Simulation summary

crystal & symmetry & theory & result \\
\hline
SrAt2·2H2O & C2/c & r²SCAN shifted to the HSE06 gap with spin–orbit coupling & refractive index at 589 nm for light polarized almost perpendicular to the bc plane 2.17; refractive index at 589 nm at 4° to the c axis 2.20; refractive index n_b at 589 nm 2.22 \\
Tl2SrHgBr6 & R3 & r²SCAN+rVV10 shifted to the HSE06 gap & index of refraction at 589 nm for light polarized perpendicular to the c-axis 2.11; refractive index n in the crystallographic c direction at λ = 589 nm 2.05 \\
Ca3HgBr8 & R-3m & r²SCAN+rVV10 shifted to the HSE06 gap & index of refraction at 589 nm for light polarized perpendicular to the c-axis 1.96; refractive index n in the crystallographic c direction at λ = 589 nm 1.92 \\
CsPd(SO4)2 & C2/m & r²SCAN shifted to the HSE06 gap & RI at 589 nm (vibration direction 40° from a) 1.83; refractive index at 589 nm at 36° to the c axis 2.02; refractive index n_b at 589 nm 2.05 \\
KSrCeCl6 & P-31c & r²SCAN+U shifted to the HSE06 gap & index of refraction at 589 nm for light polarized perpendicular to the c-axis 1.56; refractive index n in the crystallographic c direction at λ = 589 nm 1.54 \\
CeYCl5 & P21/m & r²SCAN+U shifted to the HSE06 gap & refractive index n_b at 589 nm 1.62; refractive index at 589 nm at 37° to the c axis 1.90; RI at 589 nm (vibration direction 36° from a) 2.18 \\
Rb2ErInI6 & R-3 & r²SCAN+rVV10 shifted to the HSE06 gap & index of refraction at 589 nm for light polarized perpendicular to the c-axis 2.14; refractive index n in the crystallographic c direction at λ = 589 nm 2.08 \\
Nb2MoO8 & P1 & r²SCAN shifted to the HSE06 gap & RI at 589 nm (vibration direction 21° from a) 2.19; refractive index at 589 nm at 33° to the c axis 2.27; n (λ = 589 nm, E at 30° to b) 2.34 \\
C20H28Cu3N4O16 & P-1 & r²SCAN+rVV10 shifted to the HSE06 gap & refractive index at 589 nm at 32° to the c axis 1.56; RI at 589 nm (vibration direction 29° from a) 1.64; n (λ = 589 nm, E at 28° to b) 1.74 \\
Cd2PdBr8 & C2/m & r²SCAN+rVV10 shifted to the HSE06 gap & refractive index at 589 nm at 25° to the c axis 4.02; RI at 589 nm (vibration direction 21° from a) 3.02; refractive index n_b at 589 nm 4.94 \\
Rb2TbSbTe4 & P2/m & r²SCAN+rVV10 shifted to the HSE06 gap & refractive index at 589 nm for light polarized nearly perpendicular to the ab plane 3.15; RI at 589 nm (vibration direction 3° from a) 4.27; refractive index n_b at 589 nm 4.35 \\
C14H13F2N3O2S & P-1 & r²SCAN+rVV10 shifted to the HSE06 gap & RI at 589 nm (vibration direction 23° from a) 1.68; refractive index at 589 nm at 9° to the c axis 1.83; n (λ = 589 nm, E at 25° to b) 2.13 \\